Computed values

compound	space group	system	functional	remark	result
TiNbW₂Al₁₂	#47	neutral point defect v_W, 32-atom cell, from the pure elements	PET-OMat-S (machine-learned potential)	-	defect formation energy 0.64 eV
orthorhombic Ga<sub>6</sub>AlP<sub>3</sub>As<sub>4</sub>	#44	neutral aluminum on the phosphorus site (site 3 of 3), 28-site supercell	WC	doubtful	net spin moment of the cell 0.284 μB; largest spin moment on one atom 0.032 μB
hexagonal HfTaB<sub>4</sub>	#191	(11-20) slab, thickness t = 7.8 Å	r2SCAN+SOC	-	work function 4.87 eV
tetragonal CaYPt<sub>2</sub>	#123	neutral yttrium on the platinum site, 32-atom host supercell, chemical potentials taken from the elemental phases	optB88-vdW	doubtful: it includes the strain energy of another functional's geometry	defect formation energy 3.12 eV
V5Mo3	P4/mmm	W substituting for Mo (site 2 of 2), 1 in 12	DFT-r2SCAN	-	substitution energy 0.12 eV
tetragonal Zr<sub>4</sub>ZnSb	#124	-	PET-MAD-S 1.6 (machine-learned potential)	-	bulk modulus 99 GPa
Y2NiF8	C2/m	(110) surface, 11.0 Å film	DFT-HSE06	-	surface energy 1.02 J/m²
tetragonal KFeO<sub>2</sub>	#122	silver-on-potassium substitution, substitution level 1/8	r2SCAN+rVV10	-	net spin moment of the cell 0.000 μB; largest spin moment on one atom 3.636 μB
Nb3SiN	Cmcm	(110) surface, 12.5 Å film	DFT-PBEsol	-	surface energy 2.67 J/m²
KNbO3	Amm2	Ba substituting for K, 1 in 6	DFT-r2SCAN	-	theoretical widest gap near the Fermi level 2.116 eV; theoretical gap between filled and empty levels 0.000 eV
orthorhombic Cr<sub>3</sub>C<sub>2</sub>	#63	manganese-on-chromium substitution (site 1 of 2), substitution level 1/18	DFT-HSE06	-	density of states within about 0.4 eV of the Fermi level 0.498 states/eV per atom
IrRh8	I4/mmm	(001) surface, 7.6 Å film	r2SCAN+D3(BJ)+SOC	-	theoretical band gap 0.00 eV
monoclinic Cs<sub>4</sub>PdPtNi<sub>2</sub>H<sub>12</sub>	#12	-	DFT (LDA)	-	density of states within about 0.4 eV of the Fermi level 0.148 states/eV per atom
SnSi9	I-4	neutral Si interstitial, 30-atom cell	DFT-r2SCAN	-	largest shift of a host atom 0.107 Å
monoclinic Zn<sub>2</sub>CdBeS<sub>2</sub>Te<sub>2</sub>	#6	-	PBE0	-	theoretical band gap 2.29 eV
hexagonal TiIrGe	#187	(11-20) slab, thickness t = 4.2 Å	r2SCAN+SOC	-	density of states within about 0.2 eV of the Fermi level 0.968 states/eV per atom
trigonal V<sub>2</sub>Mo<sub>3</sub>Cr<sub>4</sub>	#164	(10-10) slab, thickness t = 3.6 Å	DFT (LDA)	-	work function 4.35 eV
tetragonal SrYSe<sub>2</sub>F	#129	(101) slab, thickness t = 7.8 Å	DFT-r2SCAN	-	electron affinity 2.53 eV
tetragonal In<sub>3</sub>Al<sub>2</sub>Sb<sub>5</sub>	#119	(100) slab, thickness t = 6.8 Å	HSE12s	-	theoretical band gap 0.47 eV
Na2MgZrSe4	P2/m	neutral Mg interstitial, 32-atom cell	DFT-r2SCAN	-	largest shift of a host atom 0.493 Å
monoclinic Hf<sub>3</sub>Se<sub>4</sub>Te<sub>2</sub>	#12	sheet, 1 ML	r2SCAN+D3(BJ)	-	theoretical smallest direct gap 0.567 eV
monoclinic HfS<sub>3</sub>	#11	zirconium-on-hafnium substitution, substitution level 1/12	OFR2	doubtful: it includes the strain energy of another functional's geometry	substitution energy -0.13 eV
tetragonal VW<sub>2</sub>Ge<sub>3</sub>Si<sub>3</sub>	#107	indium-on-germanium substitution (next to 1 Ge, 4 Si, 1 V and 4 W), substitution level 1/12	r2SCAN+SOC	doubtful: it includes the strain energy of another functional's geometry	substitution energy 1.39 eV
Sc6IrAg5	Immm	-	DFT-PBEsol	-	density of states within about 0.4 eV of the Fermi level 0.831 states/eV per atom